Task: estimate the DD-PBE0 on HSE06 geometries result for W on Hf's site in HfO2 (space group Pca21) (charge -3, spin 1/2, about C1 symmetry) (remark: the electron may be partly the host's own).
Answer: total hafnium spin population -0.01 electrons, total oxygen spin population 0.18 electrons and total tungsten spin population 0.83 electrons